Computed values

Compound & Space group & experimental value & Functional & Result \\
\hline
Li4Ni3Ti5O16 & P2/m & - & r2SCAN+U & density 4.03 g/cm³; energy above competing phases 32 meV/atom \\
La$_{4}$Ge$_{2}$Cl$_{3}$ & P$\bar{3}$m1 & - & rev-vdW-DF2 & density 5.09 g/cm³; energy above competing phases 12 meV/atom; states at Fermi level 0.27 per eV per atom \\
TiFeAs & P$\bar{6}$2m & - & r²SCAN & density 7.11 g/cm³; energy above competing phases 28 meV/atom; cohesive energy 4.75 eV/atom; states at Fermi level 0.48 per eV per atom \\
B2 TiZn & - & - & r²SCAN & density 6.18 g/cm³; energy above competing phases 33 meV/atom; cohesive energy 3.31 eV/atom; states at Fermi level 0.23 per eV per atom \\
NaEu$_{2}$S$_{3}$ & Immm & - & r²SCAN & density 4.80 g/cm³; energy above competing phases -43 meV/atom; cohesive energy 4.50 eV/atom; states at Fermi level 1.18 per eV per atom \\
Zr$_{3}$SbN & Cmcm & - & r²SCAN & density 7.46 g/cm³; energy above competing phases 5 meV/atom; cohesive energy 6.10 eV/atom; states at Fermi level 0.40 per eV per atom \\
La4ThBi5 & I4/m & - & r2SCAN+rVV10 & density 8.53 g/cm³; energy above competing phases 0 meV/atom; cohesive energy 4.81 eV/atom; states at Fermi level 0.28 per eV per atom \\
K$_{2}$Mg(CO$_{3}$)$_{2}$ & R$\bar{3}$m & density 2.671 g/cm³ (single crystal) & optB86b-vdW & density 2.80 g/cm³; energy above competing phases -11 meV/atom \\
Ba$_{2}$ZnAs$_{2}$ & Ibam & - & r²SCAN & density 5.29 g/cm³; energy above competing phases -64 meV/atom; cohesive energy 3.42 eV/atom \\
Sc$_{2}$Ni$_{12}$P$_{7}$ & P$\bar{6}$ & - & r²SCAN & density 6.82 g/cm³; energy above competing phases -27 meV/atom; cohesive energy 4.97 eV/atom; states at Fermi level 0.52 per eV per atom \\
CuHg$_{2}$InS$_{4}$ & Pmn2$_{1}$ & - & r²SCAN & density 6.24 g/cm³; energy above competing phases 15 meV/atom; cohesive energy 2.80 eV/atom; states at Fermi level 0.00 per eV per atom \\
MnPdO$_{4}$ & Cmmm & - & r²SCAN & density 6.31 g/cm³; energy above competing phases 36 meV/atom; cohesive energy 4.31 eV/atom \\
NbMoC & Fdd2 & - & r²SCAN & density 8.46 g/cm³; energy above competing phases 85 meV/atom; cohesive energy 6.92 eV/atom; states at Fermi level 0.46 per eV per atom \\
Hf$_{3}$Os & I$\bar{4}$2m & - & r²SCAN & density 14.96 g/cm³; energy above competing phases 71 meV/atom; cohesive energy 7.12 eV/atom; states at Fermi level 1.16 per eV per atom \\
ThTl3 & Pm-3m & density 13.11 g/cm³ (L12, 298 K, X-ray powder diffraction) & r²SCAN & density 12.65 g/cm³; energy above competing phases -59 meV/atom; cohesive energy 3.28 eV/atom; states at Fermi level 0.65 per eV per atom \\
Sc$_{4}$Ga$_{4}$O$_{11}$ & P1 & - & r²SCAN & density 5.25 g/cm³; energy above competing phases 174 meV/atom; cohesive energy 5.87 eV/atom \\